DFT results

With PBEsol on r2SCAN+rVV10 geometries, we obtain for a Pca2_1 HfO2 (111) slab in vacuum (5 cation layers) (polar axis ∥ c, double-sided HCl adsorption at 1 per 45 Å² per face) (remark: not checked against measurements) a polymorph energy of the bulk from which the slab was cut, measured from the monoclinic (P21/c) bulk of 60.0 meV per cation.
With harmonic transition-state theory on rev-vdW-DF2, we obtain for Si–F bond cleavage in SiF* to form Si* and F* on Si-terminated PtSi(011) (axis convention b < a < c) (remark: this method missed its lab check on barriers) a 200 °C forward rate constant, log10(k/s⁻¹) of 4.6, a 300 °C forward rate constant, log10(k/s⁻¹) of 6.0, a 400 °C forward rate constant, log10(k/s⁻¹) of 7.0 and a log10 of the reverse rate constant in s⁻¹ at 300 °C, per site at unit coverages of 3.4.
With DFT-PBEsol, we obtain for GaAs (F-43m) (in shear on (110) along [001], other stresses relaxed) (remark: not checked against measurements; the crystal gives way abruptly) a shear strain (engineering) at peak stress of 29.8 %.
With rev-vdW-DF2, we obtain for RuCl(CO) adsorbed on Al-terminated RuAl(100) precovered with 5.6 I per nm² (1.07 nm² cell) a Bader charge on the adsorbate (net) of -1.32 e, a work function change upon adsorption, ΔΦ of 0.12 eV and a top harmonic vibrational frequency of the adsorbed species of 1680 cm^-1.
Calculations on an O atom (neighbours Ga at 1.85 Å (which has 4 O), Zn at 2.05 Å (4 O), Zn at 2.13 Å (5 O), In at 2.15 Å (5 O); 3.01 Å from the defect) at an O vacancy (charge 0; the missing O was bonded to 1 In, 1 Ga and 1 Zn; nearest metals Ga at 1.8 Å, In at 2.1 Å, Zn at 2.4 Å, Ga at 2.8 Å and Ga at 3.2 Å) in amorphous InGaZnO4 (a-InGaZnO4) with HSE06 on r2SCAN geometries (remark: such values missed their lab check; a learned potential made the glass; it may ionize in a larger cell) yield an electric quadrupole coupling constant C_Q of the O-17 nucleus of -3.12 MHz and a η (EFG) of 0.23.
Calculations on an O atom (bonded to 3 Hf at 2.01 to 2.36 Å; 2.8 Å from the defect's centre; 4.3 Å into the amorphous HfO2 from the electrode's outer plane) at C on O's site (2.1 Å into the amorphous HfO2 from the electrode's outer plane) in a stack of a-HfO2 and a-SiO2 between two TiN(001) electrodes (+1.7 O/nm²) with r2SCAN ΔSCF (remark: atoms' shifts narrowly missed their lab check; one small model of the interface; includes a wider rearrangement of the stack) yield a XPS binding-energy shift of O 1s from the same atom's defect-free value of -0.36 eV.
Calculations on an O atom (neighbours Ga at 1.82 Å (which has 4 O), Ga at 1.90 Å (4 O), In at 2.25 Å (5 O), In at 2.56 Å (7 O); 2.57 Å from the defect) at an O vacancy (charge +2; the missing O was bonded to 2 In and 1 Ga; nearest metals Ga at 2.5 Å, In at 2.5 Å, In at 2.6 Å, Ga at 2.7 Å and In at 3.4 Å) in a-InGaO (In:Ga = 1:1) with DFT-r2SCAN (remark: not checked against measurements; a learned potential made the glass; without the cell's charged background, about 0.2 eV higher per unit of positive charge; with the core hole its sign may differ) yield an initial-state O 1s binding energy relative to the average for oxygen in the defect-free film of 0.82 eV and an initial-state O 1s core-level binding energy shift relative to the same atom in the defect-free structure of 0.65 eV.
With DFT-r2SCAN, we obtain for an O atom (bonded to 3 In; 2.77 Å from the defect) at an O vacancy (charge 0; the missing O was bonded to 2 In and 2 Ga; nearest metals Ga at 1.5 Å, Ga at 1.9 Å, In at 2.4 Å, In at 2.5 Å and Zn at 3.5 Å) in In-Ga-Zn oxide (amorphous, 4:2:3 metal atomic ratio) (remark: not checked against measurements; a learned potential made the glass; it may ionize in a larger cell; with the core hole its sign may differ) an initial-state O 1s binding energy relative to the average for oxygen in the defect-free film of 0.02 eV and an initial-state O 1s core-level binding energy shift relative to the same atom in the defect-free structure of 0.10 eV.